{"formula": "ZrTaWSi₆", "sg": "P2", "xc": "PET-OMAD-S (machine-learned potential)", "modulus of rigidity (Hill average) [GPa]": 117.8, "VRH Young's modulus [GPa]": 286.9, "VRH Poisson's ratio": 0.217, "isotropic aggregate VP [km/s]": 6.408, "isotropic aggregate VS [km/s]": 3.852, "Debye temperature (elastic) [K]": 520.1}